DFT results

Cl incorporated on the O sublattice (6-fold site) in monoclinic IrMgNa₂O₄ [P2/m, monoclinic] (1 in 16) was studied in HSEsol, where its density of states within about 0.4 eV of the Fermi energy equals 0.009 states/eV per atom, its cell spin magnetic moment equals 3 Bohr magnetons and its largest atomic spin magnetic moment equals 0.586 Bohr magnetons.